First-principles data

[r²SCAN+rVV10] NaAgPtCl6 (P312) (remark: doubtful): reciprocal of the direction-averaged inverse hole effective mass = 2.013 m_0
[PBEsol+U] Ba2OS3Sn (#71) (remark: doubtful): reciprocal of the direction-averaged inverse hole effective mass = 0.677 m_0
[PBEsol] Cd2Mg3Te6Zn (#156): reciprocal of the direction-averaged inverse hole effective mass = 0.315 m_0, polycrystalline shear modulus in the Voigt-Reuss-Hill approximation = 13.12 GPa, polycrystalline Young's modulus (Hill) = 35.43 GPa, elastic modulus C11 = 57.60 GPa, elastic modulus C12 = 31.93 GPa
[HSE06] CdF6KY (#149) (remark: doubtful): reciprocal of the direction-averaged inverse hole effective mass = 8.940 m_0